DFT results

Mg$_2$Ca$_2$Se$_3$S (space group Amm2); DFT-PBEsol; m$_h$* (harmonic average over directions): 0.394 m0; frequency of the highest optical mode at Γ in the computed cell: 348.0 cm-1
Hg$_2$SeTe (space group P3m1), +2.25% [1-100] uniaxial strain; DFT (r2SCAN); volume: 32.7 Å³/atom
Zn$_3$Cd$_3$S$_2$Te$_4$ (space group P3m1); PET-OMAD-S (machine-learned potential); enthalpy of formation: -0.43 eV/atom
NiPtAu8 (space group P4/m); DFT (r2SCAN); frequency of the highest optical mode at Γ in the computed cell: 156.7 cm-1; PtAu$_4$–NiAu$_4$ mixing energy (I4/m endmembers as reference): -1.934 meV/atom
tantalum tungsten niobium carbide (TaWNb$_2$C$_4$) (space group P3m1); PET-OMat-S (machine-learned potential) (remark: without LO-TO splitting); highest optical phonon frequency at Γ: 693 cm-1
CdHg4Se2STe2 (space group Cm); DFT-PBEsol; transverse sound velocity v$_t$ of the polycrystalline aggregate: 1.379 km s⁻¹; elastic-constant Debye temperature T$_D$: 148.6 K
zinc-blende BP (space group F-43m), -1% biaxial strain in the (110) plane; DFT (r2SCAN); lowest zone-center optical phonon frequency (negative if imaginary): 827.0 cm-1; mean κ$_{lat}$ (T = 300 K): 524.6 W m⁻¹ K⁻¹; Tr(κ$_L$)/3 at 300 K with zero isotopic mass variance: 586.9 W m⁻¹ K⁻¹ [expt.: unstrained BP (zincblende, F-43m): thermal conductivity 4.6 W/(cm K)]
GaB$_3$Sb$_2$As$_2$ (space group Cm), -2% [010] uniaxial strain; DFT (r2SCAN); longest B bond length in the first coordination shell: 2.395 Å; average lateral strain: 0.348 %
cesium cobalt phosphide (CsCo$_2$P$_2$) (space group I4/mmm); DFT (r2SCAN) (remark: without LO-TO splitting); highest optical phonon frequency at Γ: 391 cm-1
copper indium tin sulfide (CuInSnS$_4$) (space group I-4); optB88-vdW; K$_0$: 35 GPa
Sc-Ag compound ScAg (space group Cmcm); DFT-PBEsol; N(E) within ~0.2 eV of E$_F$: 0.819 states/eV per atom; mean magnitude of the group velocity on the Fermi surface: 2.470 10⁵ m/s; Drude plasma energy ħω_p averaged over directions: 2.788 eV; bulk resistivity × MFP, directional mean: 21.82 10⁻¹⁶ Ω m²
V-Ga compound VGa (space group Cmcm), (001) plane strained biaxially by +0.75%; hybrid DFT (HSE06); N(E) within ~0.2 eV of E$_F$: 0.243 states/eV per atom; mean magnitude of the group velocity on the Fermi surface: 4.564 10⁵ m/s
BiTeF (space group P3m1), uniaxial strain ∥ [11-20]: +1.6%, transverse dimensions constant; r2SCAN+D3(BJ)-ATM+SOC; E(ε) − E(0): 1.820 meV/atom; uniaxial normal stress (compression negative): 1.425 GPa
delafossite AgAlO2 (space group R-3m), +0.5% biaxial strain in the (0001) plane; DFT (r2SCAN); calculated minimum direct band gap: 3.362 eV
Zr-Pt-Co-Al compound ZrPtCoAl (space group F-43m); DFT (r2SCAN) (remark: not the ground state); enthalpy of formation: -0.86 eV/atom
barium aluminum silicide (Ba$_2$AlSi$_3$) (space group Imm2); hybrid DFT (HSE06); calculated band gap E$_g$: 0.00 eV